DFT results

We ran r2SCAN on MnGe in P6/mmm and found that its worst-axis ρ_0λ is 25.2 ×10⁻¹⁶ Ω m² and its spin polarization of the current is 41 %. When tetragonal BaCa2Al in P4/mmm, No. 123 is calculated with r2SCAN, the worst-axis ρ_0λ is 169 ×10⁻¹⁶ Ω m². We ran r2SCAN on Sr4Rh9Ga5 in R-3m and found that its worst-axis ρ_0λ is 25.2 ×10⁻¹⁶ Ω m². We ran r2SCAN on orthorhombic LaRuGa2 in Pnma, No. 62 and found that its worst-axis ρ_0λ is 143 ×10⁻¹⁶ Ω m². We ran r2SCAN on BaMg2PtSi in I4mm and found that its worst-axis ρ_0λ is 31.1 ×10⁻¹⁶ Ω m². When MnAsS in P21/c is calculated with r2SCAN, the worst-axis ρ_0λ is 71.3 ×10⁻¹⁶ Ω m². We ran r2SCAN on orthorhombic Ni5Cu in Cmmm, No. 65 and found that its worst-axis ρ_0λ is 7.66 ×10⁻¹⁶ Ω m² and its spin polarization of the current is 59 %. We ran r2SCAN on orthorhombic Ni2Pt3Ge in Cmmm, No. 65 and found that its worst-axis ρ_0λ is 19.7 ×10⁻¹⁶ Ω m². When TiV2C in Cmcm is calculated with r2SCAN, the worst-axis ρ_0λ is 21.0 ×10⁻¹⁶ Ω m². When orthorhombic RhPt3Al in Cmcm, No. 63 is calculated with r2SCAN, the worst-axis ρ_0λ is 36.9 ×10⁻¹⁶ Ω m². When orthorhombic HfV5Ga6 in Cmmm, No. 65 is calculated with r2SCAN, the worst-axis ρ_0λ is 36.5 ×10⁻¹⁶ Ω m². We ran r2SCAN on BaMg2Ga2 in I4/mmm and found that its worst-axis ρ_0λ is 19.0 ×10⁻¹⁶ Ω m². When trigonal NaAgRhCl6 in P-31c, No. 163 is calculated with r2SCAN, the worst-axis ρ_0λ is 108 ×10⁻¹⁶ Ω m² and the spin polarization of the current is -99 %. We ran r2SCAN on monoclinic Na2Hf2ZrS6 in C2/m, No. 12 and found that its worst-axis ρ_0λ is 296 ×10⁻¹⁶ Ω m². We ran r2SCAN on Ti4WIr5 in P4/mmm and found that its worst-axis ρ_0λ is 11.8 ×10⁻¹⁶ Ω m². When orthorhombic Lu5Ni2In4 in Pbam, No. 55 is calculated with r2SCAN, the worst-axis ρ_0λ is 46.3 ×10⁻¹⁶ Ω m². When tetragonal TbRu2P2 in I4/mmm, No. 139 is calculated with r2SCAN, the worst-axis ρ_0λ is 19.8 ×10⁻¹⁶ Ω m². We ran r2SCAN on monoclinic Ca2Ir2Zn3Al in Cm, No. 8 and found that its worst-axis ρ_0λ is 33.9 ×10⁻¹⁶ Ω m². When Ag2Zn in C2/m is calculated with r2SCAN, the worst-axis ρ_0λ is 10.5 ×10⁻¹⁶ Ω m². When monoclinic La2Cu7Ga3 in P2/m, No. 10 is calculated with r2SCAN, the worst-axis ρ_0λ is 15.9 ×10⁻¹⁶ Ω m². We ran r2SCAN on trigonal Ag10In6Ga in P-31m, No. 162 and found that its worst-axis ρ_0λ is 19.7 ×10⁻¹⁶ Ω m². We ran r2SCAN on tetragonal ZrSnSb in P4/nmm, No. 129 and found that its worst-axis ρ_0λ is 66.4 ×10⁻¹⁶ Ω m². We ran r2SCAN on tetragonal Y2MnPt3Ge4 in P-4m2, No. 115 and found that its worst-axis ρ_0λ is 30.7 ×10⁻¹⁶ Ω m². When tetragonal La2Zn4Ge3Si in P-4m2, No. 115 is calculated with r2SCAN, the worst-axis ρ_0λ is 122 ×10⁻¹⁶ Ω m².